Simulation summary

3-atom W nucleus on low-cristobalite SiO2(101) covered with 4.9 Si-CH3 moieties per nm²
functional: r²SCAN+rVV10
remark: this method missed its lab check; reactions weren't searched for, so a lower one may exist
energy of a form that breaks surface bonds, relative to the lowest intact form: -1.48 eV

ScF3(100) surface at a six-coordinate site, ligand transfer F* + AlCl(CH3)2 → CH3* + AlFCl(CH3), which hands CH3 to a top Sc atom (originally bonded to 6 F), 1.62 nm² slab cell
functional: RPBE//r²SCAN+rVV10
remark: r2SCAN+rVV10 missed its lab check on barriers; a higher saddle may lie on the way; a more strongly bound state lies off this path
overall barrier (largest rise from any state to a later one, desorption included): 1.60 eV

elementary step Ru(hfac)* + O* → Ru* + CF3C(O)2CHC(CF3)O* on the Ru(0001) surface, hfac: hexafluoroacetylacetonate
functional: harmonic transition-state theory on RPBE//rev-vdW-DF2
remark: the saddle is only one stage's, and another may be higher; the barrier may be far too high, as the path may not begin at the reactant's lowest pose; DFT didn't follow the whole path
log10 of the forward rate constant in s⁻¹ (200 °C, per site at unit coverages): -2.2
log10 of the forward rate constant in s⁻¹ (300 °C, per site at unit coverages): 0.4
log10 of the forward rate constant in s⁻¹ (400 °C, per site at unit coverages): 2.3
log10 of the backward rate constant in s⁻¹ (300 °C, per site at unit coverages): 7.4

3C-SiC [F-43m, cubic], (C_Si–B_Si) defect complex, 3C polytype, charge 0, spin 1/2, about Cs symmetry, nucleus: C with 1 C at 1.57 Å and 2 Si at 1.91 Å, with the most spin
functional: DD-PBE0 on HSE06 geometries
isotropic ¹³C hyperfine coupling a: 89.0 MHz
axial ¹³C hyperfine coupling b (A∥ = a + 2b): 59.3 MHz
net spin on the atom (in its Voronoi cell): 0.642 electrons

clean (0001) surface of cobalt, surface Co atom (bonded to 9 Co, and to O of the adsorbate; 0.1 Å below the adsorbate-free surface's top heavy atom; one of 2 alike) beside intact adsorbed MoOCl4, adsorption density 1.19 nm⁻²
functional: r²SCAN ΔSCF on r²SCAN+rVV10 geometries
remark: its lab check passed, but had no case like this; its calibration, in a metal, may not carry over; at best metastable, as a reacted form is lower; about the mean of a spin-split line
core-level Co 2p3/2 binding energy (from the Fermi level, calibrated to one measured line): 778.38 eV

*(CH3)3CNH2 → *(CH3)3CNH + *H on (CH3)3CN*-precovered Mo(110), 2.9 (CH3)3CN* nm⁻², slab cell with a surface area of 1.75 nm²
functional: harmonic transition-state theory on r²SCAN+rVV10//rev-vdW-DF2
remark: the same calculation in rev-vdW-DF2 missed its lab check on clean surfaces' barriers; may be too fast, as any rise to the separated fragments isn't counted
log10 of the forward rate constant in s⁻¹ (200 °C): 5.8
log10 of the forward rate constant in s⁻¹ (300 °C): 7.1
log10 of the forward rate constant in s⁻¹ (400 °C): 8.0
log10 of the reaction probability per collision from the gas (300 °C, if the layer doesn't block it): -6.6

cubic CoSi2 [Fm-3m, cubic], Sc_Co defect, Δμ_i ≤ 0 and vacancy E_f ≥ 0 as the only bounds on the rich limits, no limits from other compounds
functional: r²SCAN
remark: not checked against measurements
solution energy (Co-rich, Sc from bulk Sc): 2.97 eV
solution energy (Si-rich, Sc from bulk Sc): 1.74 eV

SiO2/GaN(1-100) interface, O atom (bonded to 2 Si at 1.63 to 1.64 Å with an angle of 140°; 4.7 Å from the defect's centre; 5.3 Å into the amorphous SiO2 from the interface) at an O vacancy (charge 0; 4.3 Å into the amorphous SiO2 from the interface) in a stack
functional: PBEsol ΔSCF on HSE06 geometries
remark: atoms' shifts narrowly missed their lab check; one small model of the interface
core-level O 1s binding-energy shift (relative to the same atom without the defect): -0.06 eV
initial-state part of the O 1s shift (relative to the same atom without the defect): -0.04 eV
final-state (screening) part of the O 1s shift (relative to the same atom without the defect): -0.02 eV

indium zinc oxide (amorphous, 5 In per 1 Zn), In atom (bonded to 5 O; 3.55 Å from the defect) at an O vacancy (charge +2; the missing O was bonded to 1 In and 2 Zn; nearest metals Zn at 2.0 Å, Zn at 2.1 Å, In at 2.3 Å, Zn at 3.2 Å and In at 3.6 Å)
functional: r²SCAN
remark: not checked against measurements; a learned potential made the glass; without the cell's charged background, about 0.2 eV higher per unit of positive charge; with the core hole its sign may differ
initial-state In 1s binding-energy shift (relative to its element's mean in the defect-free film): 0.23 eV
initial-state In 1s binding-energy shift (relative to the same atom without the defect): 0.06 eV

aqueous Si-Ge scission with HF as the etching species (Si(GeH3)(OH)2-GeH3 cluster for SiGe), no further explicit waters, etchant at 1 mol/L, an alternative to the lowest path found, dissociative path
functional: ωB97M-V/SMD//B3LYP-D4
remark: this method missed its lab check; ωB97M-V's barriers for Ge and SiGe are far above those from measured etch rates
Gibbs energy barrier at 25 °C (largest rise from the reactants or any minimum reached first): 169.5 kJ/mol

cubic RhAl [Pm-3m, cubic], Re_Rh defect
functional: PBEsol on r²SCAN geometries
remark: not checked against measurements
solution energy (against bulk Re and bulk Rh): 1.81 eV

Pca2_1 Hf0.5Zr0.5O2 (001) slab in vacuum (4 cation layers), c-axis polarization, alternating hafnium and zirconium planes, H2O uptake of 2 per 26 Å² per side
functional: LDA on r²SCAN+rVV10 geometries
remark: not checked against measurements
energy of the crystal that it was cut from relative to the bulk monoclinic (P21/c) phase: 43.9 meV per cation

AlF3, Al knock-on, 176-atom α-AlF3 supercell at 0 K, 6-fold F-coordinated recoil atom, v ∥ [0.3 0.7 -1 0.59], 9° to the nearest bond, b = 0.3 Å for the F atom 1.8 Å ahead, one trajectory, T_recoil = 67.5 eV
functional: PBEsol on r²SCAN geometries
remark: not checked against measurements
energy stored in the relaxed damage: 5.28 eV

GaAs, (v_As–Se_As) defect complex, N↑ − N↓ equivalent to 1 μB at q = -1 and 0 μB at q = -2, higher-lying local minimum at q = -1
functional: r²SCAN
remark: one charge is never the lowest (negative U); the same atoms are lower as another defect; it has rearranged away from the named sites
mass-weighted displacement ΔQ between the charge states (-1/-2): 1.60 amu^½ Å
largest displacement of an atom between the charge states (-1/-2): 0.09 Å

substitutional Ta on one Al site 2.9 Å below the Al-terminated NiAl(100) surface
functional: r²SCAN+rVV10 on rescaled rev-vdW-DF2 geometries
remark: the same calculation in rev-vdW-DF2 missed its lab check on pure metals
segregation energy (from the like site 5.7 Å deep, negative if this site is favored): -0.20 eV

monoclinic Ga2O3, S_O defect, threefold O site, two Ga_oct nearest neighbors, charge +2, off-center S relaxation
functional: GGA-PBEsol
distance from S to O (the nearest O among the neighbors of S and of its starting site): 1.68 Å
stretching force constant between S and O (the nearest O among the neighbors of S and of its starting site): 17.5 eV/Å²
distance from S to Ga (the nearest Ga among the neighbors of S and of its starting site): 2.25 Å
stretching force constant between S and Ga (the nearest Ga among the neighbors of S and of its starting site): 8.8 eV/Å²
distance from S to Ga (the 2nd nearest Ga among the neighbors of S and of its starting site): 2.35 Å
stretching force constant between S and Ga (the 2nd nearest Ga among the neighbors of S and of its starting site): 5.8 eV/Å²